Simulation summary

formula; space group; case; method; remark; result
*AlHF → *AlH + *F over Rh(111); -; -; rev-vdW-DF2; -; "Al-F bond length in the transition state (breaking bond) 2.73 Å; magnitude of the imaginary frequency at the transition state in the rigid-slab approximation 142 cm⁻¹; net Bader charge of the adsorbate at the transition state 0.63 e; zero-point energy correction to the forward activation energy -0.03 eV"
a-In–Ga–Zn–O with cation ratio In:Ga:Zn = 4:1:1; -; "O atom (bonded to 3 In; to 3 In and 1 Zn without the defect; 3.92 Å from the defect) at an O vacancy holding two H (charge 0; as two H on metals; the missing O was bonded to 3 In and 1 Zn; nearest metals In at 2.1 Å, In at 2.1 Å, In at 2.1 Å, In at 3.3 Å and In at 3.8 Å)"; HSE06 on r2SCAN geometries; "such values missed their lab check; a learned potential made the glass; includes a lasting rearrangement of the glass"; nuclear quadrupole coupling constant C_Q of ¹⁷O 5.12 MHz
MgAl2O4 (amorphous); -; reaction Mg-O + H2O → Mg-OH + H-O of one molecule with one Mg-O bond, at one 2.08 Å bond picked as typical, with the attacked Mg bonded to 5 O, and the leaving O to 1 Al and 3 Mg at angles of 89°, 109° and 128° to the bond; r2SCAN on r2SCAN+rVV10 geometries; "not checked against measurements; a learned potential made the glass; other bonds change too; the search is unsure in glasses with a metal"; reactant complex energy with respect to the isolated molecule and the empty glass 0.61 eV
bare W(110); -; "reaction [C5H7O2]* + Mo(NtBu)2(NMe2)2 → NMe2* + [C5H7O2]Mo(NtBu)2(NMe2)* (Mo(NtBu)2(NMe2)2 = bis(tert-butylimido)bis(dimethylamido)molybdenum) at a full inhibitor layer of acetylacetone (enol) (bound by Hacac → C5H7O2* + ½ H2; 2.7 per nm²), 1.48 nm² cell, gas at 10 Pa"; transition-state theory on r2SCAN+rVV10; "not checked against measurements; a higher saddle may lie on the way; the product can fall back, so it assumes a further step that takes 1 s; with estimated vibrations"; "base-10 logarithm of the per-site net rate in s⁻¹ at 150 °C, assuming no competing reactions -42.3; base-10 logarithm of the per-site net rate in s⁻¹ at 250 °C, assuming no competing reactions -36.1; base-10 logarithm of the per-site net rate in s⁻¹ at 350 °C, assuming no competing reactions -33.4"
amorphous TiO2 with 4.1 OH per nm²; -; reaction OH* + BuPO3H2 → O2P(OH)Bu* + H2O (BuPO3H2 = butylphosphonic acid), 1.46 nm² cell, gas at 10 Pa; transition-state theory on ωB97M-V//r2SCAN+rVV10; "r2SCAN+rVV10 missed its lab check on sticking probabilities; an upper limit; no saddle was found; one patch of a glass that a learned potential made; the path is probably at a poor site; with estimated vibrations"; log10 of the reaction probability per surface collision at 250 °C 0.0
RuAl; Pm-3m; Co on the Al site (Co(Al)); optB86b-vdW on r2SCAN geometries; not checked against measurements; E_sol(Co), μ_Co = E_bulk(Co), μ_Al = E_bulk(Al) 2.00 eV
InGaZnO4 in a low-density amorphous state at 5.24 g/cm³; -; "In atom (with a share of the trapped electrons; neighbours O at 2.05, 2.16 and 2.30 Å; nearest metal In at 2.76 Å; 2.13 Å from the defect) at an O vacancy (charge 0; the missing O was bonded to 2 In and 2 Zn; nearest metals In at 2.1 Å, In at 2.1 Å, Zn at 2.5 Å, Zn at 2.6 Å and Ga at 3.7 Å)"; LAK ΔSCF on r2SCAN geometries; "not checked against measurements; a learned potential made the glass; includes a lasting rearrangement of the glass"; indium 3d core-level binding energy minus its mean value in the film without defects 0.43 eV
Sn on In's site near the interface of amorphous HfO2 on amorphous In2O3; -; 3.0 Å into the amorphous In2O3 from interface 1; HISS; "one site in one model; shallow levels aren't counted; includes a wider rearrangement of the stack"; "equilibrium charge state for EF = E_VBM of a-In2O3 3 e; stable charge state at the CBM of amorphous In2O3 1 e"